{"formula": "In4AlP4Sb", "sg": "Imm2", "xc": "DFT-PBEsol", "theoretical widest band gap in the vicinity of the Fermi level [eV]": 0.283, "theoretical E_gap (HOMO-LUMO) [eV]": 0.283}
{"formula": "Ga2NP", "sg": "Cm", "case": "(010) slab, 3.5 Å film", "xc": "DFT (r2SCAN)", "surface energy σ [J m-2]": 0.47}
{"formula": "Sr2MnAsO6", "sg": "I4/m", "case": "neutral Mn vacancy, 40-atom cell, from the pure elements", "xc": "DFT-PBEsol", "remark": "doubtful", "ΔE_f [eV]": 2.88}
{"formula": "Ca4FeMn2C5", "sg": "C2/m", "xc": "DFT-PBEsol", "electronic DOS in a window of about ±0.4 eV centered on the Fermi energy [states/eV per atom]": 0.596, "spin polarization around the Fermi energy [%]": -45.48, "Hill shear modulus [GPa]": 35.95, "E_Hill [GPa]": 93.88, "highest Gamma-point phonon wavenumber of the calculated cell [cm-1]": 1562, "maximum local spin moment [μB]": 2.216}
{"formula": "VMo2TaS8", "sg": "P-6m2", "case": "neutral S vacancy (site 1 of 4), 36-atom cell", "xc": "rVV10", "average nearest-neighbor outward relaxation at the defect site [Å]": 0.034, "displacement d_max of the most displaced host atom [Å]": 0.048}
{"formula": "ZrTi2N3", "sg": "P-3m1", "case": "Hf substituting for Zr, 1 in 8", "xc": "DFT (r2SCAN)", "unit cell dimension a [Å]": 3.082, "unit-cell edge length c [Å]": 15.06, "average distance from the impurity site to the 6 nearest atoms [Å]": 2.222, "ΔV_atom/V_atom [%]": -0.129}
{"formula": "Ta5CN4", "sg": "P-6m2", "case": "substitutional F on the N site (site 2 of 2), 1 in 16", "xc": "hybrid DFT (HSE06)", "electronic DOS in a window of about ±0.4 eV centered on the Fermi energy [states/eV per atom]": 0.165}
{"formula": "Hf2PtAu", "case": "slab model of the (001) surface, about 13 Å thick (on the ordered crystal's own axes), with Ti for the outermost Hf", "xc": "hybrid DFT (HSE06)", "theoretical band gap [eV]": 0.00}
{"formula": "Ir2PdSi2", "sg": "P4/mbm", "case": "neutral vacant Ir site, 40-atom cell", "xc": "r2SCAN-L", "electronic DOS in a window of about ±0.4 eV centered on the Fermi energy [states/eV per atom]": 0.347}
{"formula": "CrIr3", "sg": "Pm-3m", "case": "(111) slab, 4.4 Å film", "xc": "DFT-PBEsol", "magnetic moment per atom [μB per atom]": 0.00}
{"formula": "MgCo2Sn", "sg": "P4/mmm", "xc": "SCAN", "electronic DOS in a window of about ±0.4 eV centered on the Fermi energy [states/eV per atom]": 0.534}
{"formula": "CoNiB", "sg": "Fdd2", "case": "substitutional Al on the Co site, 1 in 8", "xc": "r2SCAN+rVV10", "remark": "doubtful: it includes the strain energy of another functional's geometry", "substitution energy [eV]": -0.24}